Compound, System, Functional, Remark, log10 of the forward rate per vacant site (s⁻¹) from the gas at a reactant partial pressure of 1 Torr and 25 °C, log10 of the forward rate per vacant site (s⁻¹) from the gas at a reactant partial pressure of 1 Torr and 250 °C, log10 of the forward rate per vacant site (s⁻¹) from the gas at a reactant partial pressure of 1 Torr and 600 °C, log10 of the rate constant in s⁻¹ for reaction from the adsorbed state at 25 °C, log10 of the rate constant in s⁻¹ for reaction from the adsorbed state at 250 °C
α-cristobalite SiO2(101) with a surface F concentration of 4.9 × 10¹⁴ atoms/cm², "etch step (*O)SiF3 + HCl(g) → *OH + SiClF3(g) (HCl breaking the last Si-O back bond; once the site has reacted with 2 HF), 1.63 nm² cell", transition-state theory on HSE06-D3(BJ)//r²SCAN+rVV10 with a CCSD(T) cluster correction, r2SCAN+rVV10 missed its lab check on barriers, -21.0, -11.3, -6.0, -14.8, -3.7